Compound & Symmetry & Theory & Mean atomic volume [A^3/atom] \\
\hline
LaRu & Pm-3m & PET-OMAD-S (machine-learned potential) & 21 \\